Computed values

Within harmonic transition-state theory on rev-vdW-DF2, loss of H from cyclo[C(C(C)(CH₃))CHCHC(CH₂)CHCH]* to the surface, giving cyclo[C(C(C)(CH₃))CHCC(CH₂)CHCH]* + H*, on Ru(0001) (remark: this method missed its lab check on barriers) is found to have a log10 of the forward rate constant in s⁻¹ (200 °C) of 5.5, a log10 of the forward rate constant in s⁻¹ (300 °C) of 6.9, a log10 of the forward rate constant in s⁻¹ (400 °C) of 7.9 and a log10 of the backward rate constant in s⁻¹ (300 °C, per site at unit coverages) of 8.1.

Within harmonic transition-state theory on r2SCAN+rVV10//rev-vdW-DF2, conversion of surface-bound cyclo[C(CCH₂)CHCH(O)CHCHCH] to cyclo[C(CCH)CHCH(O)CHCHCH] by O adatoms, with OH* as co-product, on Mo(111) (remark: the same calculation in rev-vdW-DF2 missed its lab check on barriers) is found to have a log10 of the forward rate constant in s⁻¹ (200 °C, per site at unit coverages) of 4.8, a log10 of the forward rate constant in s⁻¹ (300 °C, per site at unit coverages) of 6.3, a log10 of the forward rate constant in s⁻¹ (400 °C, per site at unit coverages) of 7.3 and a log10 of the backward rate constant in s⁻¹ (300 °C, per site at unit coverages) of 7.2.

the reaction Rh(C2H4)2(acac)* + H* → Rh(C2H4)2* + Hacac* on Rh(111) (Hacac: acetylacetone (enol), acac: acetylacetonate) was studied in harmonic transition-state theory on r2SCAN+rVV10//rev-vdW-DF2 (remark: the same calculation in rev-vdW-DF2 missed its lab check on barriers; only an estimate, as no saddle converged; the slab's lower magnetic state isn't used), where its log10 of the forward rate constant in s⁻¹ (200 °C, per site at unit coverages) equals 2.6, its log10 of the forward rate constant in s⁻¹ (300 °C, per site at unit coverages) equals 4.8, its log10 of the forward rate constant in s⁻¹ (400 °C, per site at unit coverages) equals 6.3 and its log10 of the backward rate constant in s⁻¹ (300 °C, per site at unit coverages) equals 5.8.

Al–Cp bond cleavage in CpAl(CH₃CH(CH₂)CH₃)2* yielding Al(CH₃CH(CH₂)CH₃)2* and surface-bound Cp on the Al/Ni termination of NiAl(110) was studied in harmonic transition-state theory on r2SCAN+rVV10//rev-vdW-DF2 (remark: the same calculation in rev-vdW-DF2 missed its lab check on barriers; no saddle, as the path falls straight to the products), where its log10 of the forward rate constant in s⁻¹ (200 °C) equals 13.0, its log10 of the forward rate constant in s⁻¹ (300 °C) equals 13.1, its log10 of the forward rate constant in s⁻¹ (400 °C) equals 13.1, its log10 of the backward rate constant in s⁻¹ (300 °C, per site at unit coverages) equals 5.3 and its log10 of the reaction probability per collision from the gas (300 °C) equals 0.0.

the reaction SiF3CH3* → CH3* + SiF3* on Ir(111) was studied in harmonic transition-state theory on rev-vdW-DF2 (remark: this method missed its lab check on barriers; a much lower path may exist; DFT didn't follow the whole path), where its log10 of the forward rate constant in s⁻¹ (200 °C) equals -0.8, its log10 of the forward rate constant in s⁻¹ (300 °C) equals 1.3, its log10 of the forward rate constant in s⁻¹ (400 °C) equals 2.8, its log10 of the backward rate constant in s⁻¹ (300 °C, per site at unit coverages) equals -4.9 and its log10 of the reaction probability per collision from the gas (300 °C) equals -11.8.

the reaction SiCl2N(CH3)2* → SiClN(CH3)2* + Cl* on Si-terminated NbSi2(10-12) was studied in harmonic transition-state theory on r2SCAN+rVV10//rev-vdW-DF2 (remark: the same calculation in rev-vdW-DF2 missed its lab check on barriers), where its log10 of the forward rate constant in s⁻¹ (200 °C) equals 6.8, its log10 of the forward rate constant in s⁻¹ (300 °C) equals 7.9, its log10 of the forward rate constant in s⁻¹ (400 °C) equals 8.6 and its log10 of the backward rate constant in s⁻¹ (300 °C, per site at unit coverages) equals 4.9.

Within harmonic transition-state theory on rev-vdW-DF2, B atom transfer from adsorbed BBB to the Si-terminated CoSi₂(111) surface, leaving B2* (remark: this method missed its lab check on barriers; a pose that displaces a surface atom is lower; the saddle has no imaginary mode on a rigid slab; the surface itself rearranges; a lower path, on which other bonds change too, may exist) is found to have a log10 of the forward rate constant in s⁻¹ (200 °C) of 3.9, a log10 of the forward rate constant in s⁻¹ (300 °C) of 5.4 and a log10 of the forward rate constant in s⁻¹ (400 °C) of 6.4.

the reaction Al(CH3CH(CH2)CH3)2Cl* → Al(CH3CH(CH2)CH3)Cl* + CH3CH(CH2)CH3* on Al-terminated γ-TiAl(110) was studied in harmonic transition-state theory on optB88-vdW//rev-vdW-DF2 (remark: the same calculation in rev-vdW-DF2 missed its lab check on barriers; no saddle, as the path falls straight to the products), where its log10 of the forward rate constant in s⁻¹ (200 °C) equals 13.0, its log10 of the forward rate constant in s⁻¹ (300 °C) equals 13.1, its log10 of the forward rate constant in s⁻¹ (400 °C) equals 13.1, its log10 of the backward rate constant in s⁻¹ (300 °C, per site at unit coverages) equals 11.1 and its log10 of the reaction probability per collision from the gas (300 °C) equals 0.0.

Within harmonic transition-state theory on RPBE//rev-vdW-DF2, the surface reaction RhH(PF₃)₄* → Rh(PF₃)₄* + H* on the Si-terminated MnP-type RhSi(011) surface (axes b < a < c) (remark: the reactant is unbound in this method, so this means little) is found to have a log10 of the forward rate constant in s⁻¹ (200 °C) of 4.7, a log10 of the forward rate constant in s⁻¹ (300 °C) of 6.1 and a log10 of the forward rate constant in s⁻¹ (400 °C) of 7.0.

the reaction H2* + Cl* → HCl* + H* on Ni-terminated δ-Ni2Si(100) (axes b < a < c) was studied in harmonic transition-state theory on optB88-vdW//rev-vdW-DF2 (remark: the same calculation in rev-vdW-DF2 missed its lab check on barriers; only an estimate, as no saddle converged), where its log10 of the forward rate constant in s⁻¹ (200 °C, per site at unit coverages) equals 1.8, its log10 of the forward rate constant in s⁻¹ (300 °C, per site at unit coverages) equals 3.8, its log10 of the forward rate constant in s⁻¹ (400 °C, per site at unit coverages) equals 5.1 and its log10 of the backward rate constant in s⁻¹ (300 °C, per site at unit coverages) equals 12.4.

Within harmonic transition-state theory on r2SCAN+rVV10//rev-vdW-DF2, the elementary step SiI₂OCH(CH₂N(CH₃)₂)(CH₃)* → dmap* + SiI₂* on NiSi(111) with Ni/Si termination (dmap: 1-dimethylamino-2-propoxide) (remark: the same calculation in rev-vdW-DF2 missed its lab check on barriers) is found to have a log10 of the forward rate constant in s⁻¹ (200 °C) of 6.3, a log10 of the forward rate constant in s⁻¹ (300 °C) of 7.4 and a log10 of the forward rate constant in s⁻¹ (400 °C) of 8.2.

CH₃CH₂CH₂* → CH₃CHCH₂* + H* on the Al-terminated θ-CuAl₂(001) surface was studied in harmonic transition-state theory on optB88-vdW//rev-vdW-DF2 (remark: the same calculation in rev-vdW-DF2 missed its lab check on barriers), where its log10 of the forward rate constant in s⁻¹ (200 °C) equals 2.9, its log10 of the forward rate constant in s⁻¹ (300 °C) equals 4.6, its log10 of the forward rate constant in s⁻¹ (400 °C) equals 5.9 and its log10 of the backward rate constant in s⁻¹ (300 °C, per site at unit coverages) equals 5.6.

Within harmonic transition-state theory on optB88-vdW//rev-vdW-DF2, the CH₃C(C)NC* fragmentation step giving CH₃CC* + CN* on an Ni(111) slab (remark: the same calculation in rev-vdW-DF2 missed its lab check on barriers) is found to have a log10 of the forward rate constant in s⁻¹ (200 °C) of 2.6, a log10 of the forward rate constant in s⁻¹ (300 °C) of 4.5, a log10 of the forward rate constant in s⁻¹ (400 °C) of 5.8 and a log10 of the backward rate constant in s⁻¹ (300 °C, per site at unit coverages) of 4.4.

the reaction Ti(N(CH3)2)3(Cp)* → Ti(N(CH3)2)3* + (Cp)* on Al-terminated Al3Ti(110) was studied in harmonic transition-state theory on rev-vdW-DF2 (remark: this method missed its lab check on barriers; the barrier may be too low, as DFT didn't follow the whole path; DFT didn't follow the whole path), where its log10 of the forward rate constant in s⁻¹ (200 °C) equals 1.8, its log10 of the forward rate constant in s⁻¹ (300 °C) equals 3.8, its log10 of the forward rate constant in s⁻¹ (400 °C) equals 5.3, its log10 of the backward rate constant in s⁻¹ (300 °C, per site at unit coverages) equals -5.1 and its log10 of the reaction probability per collision from the gas (300 °C) equals -7.5.

the fragmentation of adsorbed SiI₂N(CH₃)₂ into N(CH₃)₂ and SiI₂ adspecies on Si-terminated TiSi₂(111), Strukturbericht C54 was studied in harmonic transition-state theory on optB88-vdW//rev-vdW-DF2 (remark: the same calculation in rev-vdW-DF2 missed its lab check on barriers), where its log10 of the forward rate constant in s⁻¹ (200 °C) equals 7.9, its log10 of the forward rate constant in s⁻¹ (300 °C) equals 8.9, its log10 of the forward rate constant in s⁻¹ (400 °C) equals 9.6 and its log10 of the backward rate constant in s⁻¹ (300 °C, per site at unit coverages) equals 10.6.

Within harmonic transition-state theory on r2SCAN+rVV10//rev-vdW-DF2, B2* dissociation into 2 B* on the Al/Co-terminated CoAl(110) surface (remark: the same calculation in rev-vdW-DF2 missed its lab check on barriers; the surface itself rearranges; the saddle has no imaginary mode on a rigid slab; the energy of spin polarization is rev-vdW-DF2's; the slab's lower magnetic state isn't used) is found to have a log10 of the forward rate constant in s⁻¹ (200 °C) of 12.6, a log10 of the forward rate constant in s⁻¹ (300 °C) of 12.8 and a log10 of the forward rate constant in s⁻¹ (400 °C) of 12.9.

Within harmonic transition-state theory on rev-vdW-DF2, MoO(NH)Cl₂_ads → MoOCl₂_ads + NH_ads on Mo₂N(001) (β phase, Mo/N surface termination) (remark: this method missed its lab check on barriers) is found to have a log10 of the forward rate constant in s⁻¹ (200 °C) of -2.0, a log10 of the forward rate constant in s⁻¹ (300 °C) of 0.6, a log10 of the forward rate constant in s⁻¹ (400 °C) of 2.5 and a log10 of the backward rate constant in s⁻¹ (300 °C, per site at unit coverages) of 3.6.

*NH₃ → *NH₂ + *H on the N/Ti-terminated TiN(100) facet was studied in harmonic transition-state theory on optB88-vdW//rev-vdW-DF2 (remark: the same calculation in rev-vdW-DF2 missed its lab check on barriers), where its log10 of the forward rate constant in s⁻¹ (200 °C) equals 2.1, its log10 of the forward rate constant in s⁻¹ (300 °C) equals 3.8, its log10 of the forward rate constant in s⁻¹ (400 °C) equals 5.1, its log10 of the backward rate constant in s⁻¹ (300 °C, per site at unit coverages) equals 8.0 and its log10 of the reaction probability per collision from the gas (300 °C) equals -4.3.